{"compound": "isolated slab with 6 metal-atom layers built from bulk P21/c HfO2 in the (-111) orientation", "system": "2×1 cell, bare, doped with 2 Al for Hf and 1 O vacancy per 87 Å² cell, dopants in the outermost cation layer", "method": "LDA on r2SCAN+rVV10 geometries", "remark": "the same calculation in r2SCAN+rVV10 missed its lab check", "Al segregation energy with respect to the middle of the slab (negative values favor segregation) [eV per Al]": -0.970}